First-principles data

Fe4CoPdNi2 (Pm, No. 6), neutral nickel monovacancy (V_Ni) (site 4 of 4), 48 atoms per supercell by DFT-PBEsol => average outward displacement of the defect's nearest neighbors -0.050 Å, maximum change in position of a host atom 0.212 Å